DFT results

compound  symmetry  theory  net magnetic moment [μB/atom]
WMoNi2Si2  Cmc21  r2SCAN meta-GGA  0.00